TeSe2 (C2), sheet, 2 layers; SCAN+rVV10; cleavage energy 0.35 J/m2
PdAu2Al6 (C2/m), neutral Au vacancy, 45-atom cell, from the pure elements; PBEsol; formation energy 2.67 eV
tetragonal rutile VO$_2$; HSEsol; calculated band gap 0.00 eV; vs measured: VO2 (phase not stated): band gap 0.6 eV (approximate value)
rhombohedral HfZrCu$_6$ (R$\bar{3}$, #148), (11$\bar{2}$0) surface, 3.7 Å film; r²SCAN; workfunction 4.69 eV
monoclinic CuGeO$_3$ (C2/m, #12), ultrathin sheet, 2 layers; EV93 (remark: not the ground state); total magnetic moment per atom 0.20 μB/atom
tetragonal CaNiSiGe$_2$ (I4mm, #107); HSE06; calculated band gap 0.00 eV
monoclinic Hf$_3$ZrC$_3$N (Cm, #8), neutral vacant C site (Va$_{C}$) (site 3 of 6), 48-atom cell; HSE06; N(E) within ~0.4 eV of E$_F$ 0.153 states/eV per atom
C54-TiSi$_2$, Ti-site vanadium, 1 in 12; PBEsol+DMFT; maximum long-time d-shell magnetic moment in the paramagnetic phase 0.147 μB; maximum equal-time d-shell moment 1.845 μB
trigonal Y$_3$Sb$_2$Te (P$\bar{3}$m1, #164); PBEsol; C33 95.50 GPa; C44 57.10 GPa; ν (Hill average) 0.256; speed of sound (longitudinal, polycrystalline) 4.336 km s⁻¹; polycrystalline shear wave velocity 2.485 km s⁻¹; Debye temperature Θ$_D$ from the average sound velocity 268.9 K
La2InGa (Fm-3m), (110) surface, 13.5 Å film; r²SCAN; N(E) within ~0.2 eV of E$_F$ 0.699 states/eV per atom
YCuSe2 (P3m1); PBEsol; calculated minimum direct band gap 1.294 eV
AgHg2InSe3S (Cm); PET-MAD-S 1.6 (machine-learned potential); bulk modulus B$_0$ 44 GPa
Mg4MnNi7 (P2/m), far pair; HSE06 (remark: doubtful); spin polarization near E$_F$ -5.27 %; M$_{tot}$ per cell 15.06 μB
triclinic TlSbSe$_2$ (P1, #1), Se-site As (As$_{Se}$) (site 2 of 4), 1 in 24; HSE06; calculated largest E$_g$ near the Fermi energy 0.474 eV; calculated HOMO-LUMO gap 0.452 eV; M$_{tot}$ per cell 1 μB; maximum site-projected spin moment 0.423 μB; vs measured: undoped TlSbSe2 (monoclinic, P21): band gap 0.82 eV (single crystal)
monoclinic LuBiO$_4$ (P2$_1$/c, #14); PBEsol; heat of formation -2.08 eV per atom
monoclinic BaCF (C2/m, #12), (010) surface, 8.7 Å film; PBEsol+D3; EA 0.71 eV
tetragonal Sc$_4$ZrCu (P4/mmm, #123), neutral O in an interstitial position (O$_{i}$), 24-atom cell, from the pure elements; PBEsol; formation energy -6.18 eV
MoFeRhNi (I-4m2), neutral Mo-on-Ni antisite, 36-atom cell, from the pure elements; r²SCAN; formation energy 1.24 eV
triclinic CsHIF$_7$ (P$\bar{1}$, #2), (010) surface, 15.5 Å film; HSEsol+SOC (remark: doubtful: it includes the strain energy of another functional's geometry); surface energy σ 0.13 J/m2
ZnCN2 (R-3m); PBEsol (remark: doubtful); directional harmonic mean hole mass ⟨1/m$_h$*⟩⁻¹ 0.867 m0
monoclinic NpSeO$_5$ (P2$_1$/m, #11), ultrathin sheet, 2 layers; rVV10 (remark: doubtful: the run may have ended in a false, metastable or unconverged electronic or spin state); VBM depth below vacuum 6.06 eV
Sc2VNi9 (P4/mmm), W substituting for V, 1 in 4; LDA (remark: doubtful: it includes the strain energy of another functional's geometry); ΔE$_{sub}$ 0.41 eV
tetragonal FeNi$_5$Ga$_2$ (I4/mmm, #139), (100) surface, 3.7 Å film; HSE06; total magnetic moment per atom 0.87 μB/atom
tetragonal Sc$_5$RuAl$_4$ (P4/mmm, #123); SevenNet-0 (machine-learned potential); heat of formation -0.53 eV per atom
monoclinic TaW$_2$S$_5$Se (Cm, #8); LDA; heat of formation -1.04 eV per atom
tetragonal LaCu$_2$BiO$_2$Te$_2$ (P4mm, #99); PBEsol (remark: doubtful: the average over energy may be far from the value at the Fermi level itself, and can even change the other way); N(E) within ~0.4 eV of E$_F$ 0.112 states/eV per atom
monoclinic Co$_4$Si$_3$Ge (Cm, #8); PET-OMat-S (machine-learned potential); bulk modulus B$_0$ 172 GPa
Sc$_2$Co$_3$Al, slab cut parallel to the (10$\bar{1}$0) plane, about 9 Å thick (on the ordered crystal's own axes), with Ni for the outermost Co; HSE06 (remark: doubtful); workfunction 3.48 eV
A15 Zr$_3$Au, Au-site Pd (Pd$_{Au}$), 1 in 8; PET-MAD-S 1.6 (machine-learned potential); ΔE$_{sub}$ 0.29 eV
monoclinic Cu$_5$Co$_3$Ni$_6$ (Cm, #8); r²SCAN; total magnetic moment per atom 0.66 μB/atom
tetragonal Zr$_3$TiN$_4$ (I4/mmm, #139), (100) surface, 9.0 Å film; optB88-vdW (remark: doubtful); N(E) within ~0.2 eV of E$_F$ 0.434 states/eV per atom
Zn2SeTe (Cm), (010) surface, 4.1 Å film; LDA; VBM depth below vacuum 5.72 eV